Calculations on Ba3SrZn3Cl14 (space group P31m) with r2SCAN (remark: doubtful) yield a harmonic mean of the directional hole effective masses of 2.268 m_e.

With vdW-DF2, we obtain for Ge5SiV2W (space group P1) (-3.6% uniaxial strain along [010]) a mean density of states in a window of roughly ±0.2 eV centred on E_F of 0.514 states/eV per atom.

With PET-OMAD-S (machine-learned potential), we obtain for GaAl3BN5 (space group R3m) a lowest q = 0 optical phonon frequency ν_opt (minus sign if imaginary) of 107.1 cm-1.

With LDA, we obtain for Au3Pd (space group I4/mmm) a calculated band gap E_g of 0.00 eV.

With MGGAC, we obtain for SnSi4O9 (space group C2) (at 1.5 GPa) a calculated lowest direct band-gap energy E_dir of 3.594 eV.

Calculations on AsFO (space group P21) with M08-SO yield a calculated lowest direct band-gap energy E_dir of 8.150 eV.

With WC, we obtain for GeK2PbSe4Sn (space group Cm) (remark: doubtful: it includes the strain energy of another functional's geometry) a ΔH_f of -0.67 eV per atom.

With HSE06, we obtain for Re4TaTi (space group F-43m) (remark: doubtful: it includes the strain energy of another functional's geometry) a ΔH_f of -0.19 eV per atom.

Calculations on Cu2SiSe4 (space group I-42m) (+1.6% biaxial strain in the (110) plane) with PBEsol+DMFT yield a maximum long-time d-shell magnetic moment in the paramagnetic phase of 0.025 μ_B, a largest unscreened (instantaneous) d-shell local moment of 0.434 μ_B and an effective mass enhancement of 1.010.

Calculations on P4SY5 (space group Immm) with PET-OMat-S (machine-learned potential) yield a ΔH_f of -1.79 eV per atom.

With r2SCAN, we obtain for rocksalt NSc (+0.5% biaxial strain in the (001) plane) a mass per unit volume of 4.238 g/cm3, a mean nearest-neighbour distance of 2.249 Å, a minimum first-shell distance around N of 2.249 Å, a maximum first-shell bond length around nitrogen of 2.266 Å and an out-of-plane strain normal to (001) of -0.264 %. In the lab, unstrained NSc (cubic, Fm-3m) shows a density of 4.21 g/cm³ (theoretical (fully dense) density).

With HISS, we obtain for NbRu4Al3 (space group P4/mmm) a mean density of states in a window of roughly ±0.2 eV centred on E_F of 0.269 states/eV per atom, a modulus of rigidity (Hill average) of 135.2 GPa, an isotropic Young's modulus in the Voigt–Reuss–Hill (VRH) scheme of 344.0 GPa, a second-order elastic constant C11 of 450.4 GPa, a second-order elastic constant C12 of 157.7 GPa and a second-order elastic constant C13 of 144.9 GPa.

Calculations on GeO6TaY (space group P-31c) with SevenNet-l3i5 (machine-learned potential) yield a second-order elastic constant C44 of 69.52 GPa, a Hill-averaged Poisson ratio of 0.306, an aggregate compressional wave velocity V_P of 6.147 km/s, a transverse sound velocity v_t of the polycrystalline aggregate of 3.249 km/s and a θ_D^el of 465.6 K.

Calculations on CrIrO6Tl (space group P312) with BLYP (remark: doubtful) yield a mean density of states in a window of roughly ±0.2 eV centred on E_F of 0.659 states/eV per atom, a spin polarization near the Fermi level of 19.17 % and a maximum atom-resolved spin moment of 1.869 μ_B.

Calculations on C2Ge2PbSi3 (space group P-4m2) with r2SCAN yield a ΔH_f of 0.10 eV per atom.

With PET-MAD-S 1.6 (machine-learned potential), we obtain for AgCl6LaRb2 (space group Fm-3m) (-1.5% biaxial strain in the (110) plane) an E(ε) − E(0) of 1.349 meV atom⁻¹ and a mean in-plane stress σ_∥ (positive = tensile) of -0.476 GPa.

With PBEsol, we obtain for Cd2Pb2SeTe3 (space group Amm2) a harmonic mean of the directional hole effective masses of 0.536 m_e and a median ħω of optical transitions of 3.438 eV.

With SevenNet-0 (machine-learned potential), we obtain for Cd4SeTe3 (space group P3m1) a B_0 of 36 GPa.

With PBEsol, we obtain for CsCl-type SbSc (remark: doubtful) an average band velocity magnitude at E_F of 2.939 10⁵ m/s.

With r2SCAN+D3(BJ), we obtain for PbTe2Zn (space group R3m) (-2% biaxial strain in the (0001) plane) (remark: without LO-TO splitting) a maximum zone-center phonon frequency (no LO-TO splitting) of 219 cm-1.

Calculations on CdCo2Mg (space group P4/mmm) with PBEsol (remark: not the ground state) yield a mass per unit volume of 7.515 g/cm3, a mean nearest-neighbour distance of 2.699 Å, a cell parameter a of 3.816 Å, a unit-cell edge length c of 3.862 Å and an average of the 14 shortest interatomic distances from the Cd site of 2.868 Å.

Calculations on WAu5 (space group P-62m) (+1.2% biaxial strain in the (0001) plane) with PBEsol yield a mean density of states in a window of roughly ±0.2 eV centred on E_F of 0.562 states/eV per atom, an E(ε) − E(0) of 4.356 meV atom⁻¹ and a mean in-plane stress σ_∥ (positive = tensile) of 3.543 GPa.

With LDA, we obtain for N3Ta2W (space group P-6) a mean density of states in a window of roughly ±0.2 eV centred on E_F of 0.385 states/eV per atom.

Calculations on CdBAsO5 (space group P3121) (on the lattice of CaBAsO5) with HSE06 yield a mean nearest-neighbour distance of 1.650 Å and an average of the 10 shortest interatomic distances from the Cd site of 2.646 Å.

With MACE-MPA-0 (machine-learned potential), we obtain for Au3Mn (space group I4/mmm) (remark: not the ground state) a ΔH_f of -0.06 eV per atom.

Calculations on BCa2Pd6 (space group Fm-3m) with LDA (remark: doubtful: it includes the strain energy of another functional's geometry) yield a ΔH_f of -0.74 eV per atom.

Calculations on Br4Cl2KLiTe (space group C2) with PBEsol yield a ΔH_f of -1.16 eV per atom.

Calculations on Mo2Si (space group I4/mcm) with v2-sregTM yield a calculated band gap E_g of 0.00 eV.

With r2SCAN, we obtain for FeO8Sn2Ta (space group Immm) (remark: not the ground state) a maximum atom-resolved spin moment of 4.071 μ_B.

Calculations on AlSc5Te4 (space group I4/m) (at 0.5 GPa) with r2SCAN yield a mean atomic volume of 25.0 Å^3/atom.

With PBEsol, we obtain for Co3FeMnNi2Pd (space group C2/c) a mean atomic volume of 11.3 Å^3/atom.

With PET-OMat-S+D3(BJ) (machine-learned potential), we obtain for C6H3Cl3 (space group C2/c) (-0.8% biaxial strain in the (001) plane) an E(ε) − E(0) of 0.136 meV atom⁻¹ and a mean in-plane stress σ_∥ (positive = tensile) of -0.175 GPa.